reaction of adsorbed MoOCl4 with adsorbed SiI3 to adsorbed MoOCl3 and adsorbed SiClI3 on Mo/Si-terminated tetragonal MoSi2(110) / optB88-vdW//rev-vdW-DF2 (remark: this method puts whole depositions too far uphill) / reaction energy with each species adsorbed separately -0.27 eV
gaseous AsCl2(NiPr2), name: dichloro(diisopropylamino)arsine / r2SCAN-D4//ωB97X-D3(BJ) (remark: not checked against measurements) / vertical ionization energy 8.21 eV / adiabatic electron affinity 1.40 eV / vertical detachment energy of the anion 3.33 eV
BiSbTe3 in P2/m, no. 10, Mg-for-Bi substitution (MgBi), an ordered alloy, in the growth that favours it most, with chemical potentials relative to the elements of -1.96 eV for Mg and -0.54 eV for Bi / r2SCAN+rVV10 with HSE06 band edges (remark: an unsure finite-size correction; not checked against measurements) / E_form at the VBM (q = -1) 0.34 eV / formation energy (EF = Eg/2) 0.04 eV
fluorinated m-HfO2(001) with 7.6 bridging F/nm², O atom (bonded to C, and to Hf of the surface) of intact adsorbed acetic acid, coverage 0.95 per nm² / HSE06 ΔSCF on r2SCAN+rVV10 geometries (remark: its lab check passed, but had no case like this; one of several forms of this termination; the surface is metastable, as it has a lower form) / O 1s core ionization energy (relative to the vacuum level of the surface with no adsorbate, calibrated using one experimental peak) 538.43 eV / ΔBE(O 1s) vs. the substrate peak 1.95 eV